Calculated properties

TiHfCN (R3m) by DFT (PBEsol) -> electronic density of states near the Fermi level (within about 0.2 eV) 0.303 states/eV per atom, ⟨v<sub>F</sub>⟩ 6.509 10⁵ m/s
germanium phosphide (C2/m), 2D form, 2 monolayers by PBE+D3(BJ) -> CBM effective mass 0.33 m0
PdPtSi (C2/m), (010) face, 3.9 Å thick film by DFT (PBE) -> work function Φ 5.15 eV
CuAu-I-type AsGa<sub>2</sub>Sb by DFT (r2SCAN) -> G<sub>Hill</sub> 42.76 GPa, E<sub>Hill</sub> 105.1 GPa, Poisson's ratio (Voigt–Reuss–Hill average) 0.229, longitudinal acoustic velocity (polycrystalline average) 4.733 km s⁻¹, transverse wave speed c<sub>T</sub> in a polycrystalline solid 2.807 km s⁻¹, Debye temperature from elastic constants 313.6 K